| Formula | System | Theory | Remark | Relaxation energy (charge -1, from the geometry of charge -2) [eV] | Huang Rhys factor (charge -1, from the geometry of charge -2) |
|---|---|---|---|---|---|
| monoclinic hafnium(IV) oxide | Be incorporated on the Hf sublattice, net spin 1 μB at charge -1 and 0 μB at charge -2 | r2SCAN meta-GGA | it has rearranged away from the named sites; one charge is never the lowest (negative U); from an extrapolated curve; such values missed their lab check | 0.99 | 33 |